* ZnBr* dissociation to Zn* and Br* on the Mo(110) surface: rev-vdW-DF2 transition-state Zn–Br bond length for the bond being broken 2.83 Å, magnitude of the TS imaginary frequency with the slab atoms held fixed 51 cm-1, net Bader charge on the adsorbate in the activated complex -0.45 e, ZPVE correction to the forward barrier height -0.01 eV